Computed values

Sc₂AsPO₆ (R3m) / DFT-PBEsol / volume: 14.2 Å³/atom
CsCuCl₂ (R-3m) / DFT-PBEsol (remark: doubtful: two programs disagree under PBEsol) / volume: 44.3 Å³/atom
Sr₄In₆O₁₂Te (I-43m) / LC-ωPBE / lowest optical phonon at the zone centre (negative if imaginary): 38.15 cm⁻¹
SrHgSn (P6₃mc), +1% uniaxial deformation along [0001] / DFT-r2SCAN / lowest optical phonon at the zone centre (negative if imaginary): 44.17 cm⁻¹
Zn₆Se₂Te₃S (P1) / DFT-PBEsol / volume: 24.4 Å³/atom
antifluorite dimagnesium carbide, (110) in-plane biaxial strain of +2.25% / DFT (LDA) / lowest optical phonon at the zone centre (negative if imaginary): 351.9 cm⁻¹ / mean electronic relative permittivity: 8.731 / long-wavelength refractive index (mean over directions): 2.955
TaNi₆Ga (P4/mmm) / MACE-MPA-0 (machine-learned potential) / formation energy: -0.37 eV/atom
MgLa₂HfO₆ (R3) / MACE-MPA-0 (machine-learned potential) / lowest optical phonon at the zone centre (negative if imaginary): 71.31 cm⁻¹
PbSiTe₃ (P-31m) / r2SCAN+rVV10+SOC / formation energy: -0.17 eV/atom
Zr₂InN (P6₃/mmc), -0.75% uniaxial deformation along [0001] / DFT-HSE06 (remark: without LO-TO splitting) / highest zone-center phonon: 529 cm-1
TiTaMo4 (Cmmm) / DFT-PBEsol / bulk modulus: 236 GPa
In3GaP3As (Amm2), +2% biaxial strain in the (001) plane / DFT (LDA) / energy relative to the unstrained cell: 5.679 meV/atom / mean in-plane stress, positive in tension: 1.865 GPa